W2CSi (space group Pmm2) / WC / calculated band gap 0.00 eV
InGaSe2 (space group Cm, #8) / MS1 / calculated band gap 1.00 eV
RhCoP (space group F-43m, #216) / DFT-PBEsol / calculated band gap 0.00 eV
SbOF (space group P2_1, #4) / DD-RSH-CAM / calculated band gap 5.23 eV